Computed values

r2SCAN gives a (100) slab of V5As4 (space group I4/m, #87) (As termination above V) a Δz of surface As (positive away from the slab center) of 0.06 Å.
r2SCAN+rVV10 gives a (110) slab of zinc blende MgTe (MgTe termination above MgTe) a direction-averaged surface stress (tensile positive) of 0.2 N/m.
HSE06 predicts that a (110) slab of ordered Ba0.5Ca0.5O2 (space group P-1, #2) (O termination above O and BaCa, from the bulk band edges) has a CBM depth below vacuum of 0.06 eV.
r2SCAN predicts that Fe2VSe4 (space group C2/m, #12) has a formation enthalpy of -0.56 eV atom⁻¹.
r2SCAN+rVV10 gives Ba6Pt2Cu (space group C2/m) an exfoliation energy normalised by in-plane area of 31.1 meV/Å^2, an energy of exfoliation of 189 meV/atom, an interlayer binding energy for an energetically more favourable stacking of 31.6 meV/Å^2, a monolayer DOS at EF of 0.86 per eV per atom and a work function W of the 2D sheet of 2.62 eV.
r2SCAN gives a (001) slab of BaAgInGe2 (space group I-4m2, #119) (a half layer of Ba termination above Ge) a surface energy of 0.65 J/m².
r2SCAN+U predicts that a (001) slab of Co2FeO4 (space group Imma, #74) (a half layer of Co termination above 2 O, from the bulk band edges) has a CBM depth below vacuum of 3.43 eV.
r2SCAN+U gives a (001) slab of CsBa2Cr2F11 (space group I4/mmm, #139) (a half layer of CsF termination above Cr) a surface energy of 0.53 J/m².
r2SCAN gives a (11-23) slab of β-LaSc3(BO3)4 (O termination above 2 O, O and La and, on the other side, O termination above 2 O and B) an average surface energy of 1.12 J/m², an offset of occupied surface levels above the VB edge of 0.62 eV, a surface LUMO depth below the bulk conduction band minimum of 0.47 eV and an azimuthally averaged mean surface stress (tensile > 0) of 0.5 N/m.
r2SCAN gives a (110) slab of Cs3YF6 (space group I4/mmm, #139) (a half layer of Cs termination above 2 F, from the bulk band edges) an IP of 6.22 eV.
r2SCAN predicts that the N_O + O_N antisite pair in β-TaON (space group P21/c, #14) (charge: 0) has an antisite pair formation energy (nearby sites) of 0.71 eV.
r2SCAN with HSE06 band edges predicts that a gallium-on-nitrogen antisite defect (Ga_N) in Mg2GaPN4 (space group Pmn21, #31) (on the 4b lattice site at 0.22, 0.81, 0.09) (remark: further charges may be stable) has a zero-phonon line energy E_ZPL for capture of a hole by the defect with charge 0 of 2.33 eV, a relaxation energy for hole capture in charge state 0 of 0.65 eV, a mean phonon energy ħω for hole capture at q = 0 of 64 meV, a lower bound on the Huang–Rhys factor S for hole capture in charge state 0 of 10.2, a classical nonradiative hole-trapping barrier (defect charge 0 before capture) of 1.10 eV and a luminescence peak if a centre of charge 0 captures a hole radiatively of 1.68 eV.